Computed values

PdAsSe (P2_1/c); r2SCAN meta-GGA; imaginary part of the interband dielectric function at 3 eV: 14; imaginary part of the interband dielectric function at 5 eV: 5.5
C9H10O4 (P2_1); r2SCAN+rVV10 shifted to the HSE06 gap; lowest photon energy with direct absorption coefficient α_dir ≥ 1 μm⁻¹: 4.76 eV; calculated excess of the optical onset over the energy gap: 0.00 eV; lowest photon energy with direct absorption coefficient α_dir ≥ 10 μm⁻¹: 4.78 eV; 589 nm absorption coefficient due to k-conserving transitions: 0.00 per μm; ideal solar cell efficiency for a 0.5 μm thick absorber with direct absorption only: 0.0 %
KNaTl2O2 (Cm); HSE06 hybrid DFT; calculated band gap: 1.71 eV
brownmillerite-type Ca2MnGaO5 (Pnma); HSE06 hybrid DFT; calculated band gap: 0.64 eV
C6H18N2O10Te2V2 (P2_1/c); r2SCAN+U+rVV10 shifted to the HSE06 gap; b-axis refractive index at 589 nm: 1.86; index of refraction at 17° to the a-axis for a wavelength of 589 nm: 1.94; principal refractive index at 589 nm (axis inclined 32° to c): 1.97
Sr2CaMg2 (P4/mbm); r2SCAN meta-GGA; ratio of absorption cross-section to particle volume for a small sphere suspended in water at wavelengths of 400 to 700 nm: 79 μm²/μm³; ratio of absorption cross-section to particle volume for a small sphere suspended in water at wavelengths of 700 to 1350 nm: 3.8 μm²/μm³
MnPdAu2 (P4/mmm); r2SCAN meta-GGA; maximum sphere-projected spin moment: 4.36 Bohr magnetons
NbPt6Ag (P4/mmm); r2SCAN meta-GGA; elastic stiffness constant C11: 326 GPa; elastic stiffness constant C12: 193 GPa; elastic stiffness constant C13: 203 GPa; elastic stiffness constant C33: 315 GPa; elastic stiffness constant C44: 101 GPa; elastic stiffness constant C66: 95.0 GPa
LaCo6Ge4 (P-6m2); r2SCAN meta-GGA; distance between the nearest cobalt and germanium atoms: 2.40 Å; distance between the nearest lanthanum and germanium atoms: 3.01 Å
Sr2Ca3Bi2Cu4O12 (I4/mmm); r2SCAN meta-GGA; volume per atom: 13.5 Å^3/atom
Sr2PdAg2 (C2/m); r2SCAN meta-GGA; Sr 4d projected DOS at the Fermi level (states/eV per Sr atom): 0.44; Pd 4d projected DOS at the Fermi level (states/eV per Pd atom): 0.13; Ag 4d projected DOS at the Fermi level (states/eV per Ag atom): 0.026
RbAgTc2O8 (C2/m); r2SCAN shifted to the HSE06 gap; lowest photon energy with direct absorption coefficient α_dir ≥ 1 μm⁻¹: 3.34 eV; calculated excess of the optical onset over the energy gap: 0.09 eV; lowest photon energy with direct absorption coefficient α_dir ≥ 10 μm⁻¹: 3.61 eV; 589 nm absorption coefficient due to k-conserving transitions: 0.00 per μm; ideal solar cell efficiency for a 0.5 μm thick absorber with direct absorption only: 2.0 %
NbCuZnIn (Pmmm); r2SCAN meta-GGA; distance between the nearest copper and indium atoms: 2.80 Å; distance between the nearest niobium and zinc atoms: 2.80 Å
V3Ru5 (Cmmm); r2SCAN meta-GGA; formation energy per atom: -0.22 eV per atom
Au4HgP10 (R3m); r2SCAN meta-GGA; worst-axis ρ0λ: 26.2 ×10⁻¹⁶ Ω m²
RbCmCl4 (P-1); r2SCAN+rVV10; net magnetisation: 0.00 μB per formula unit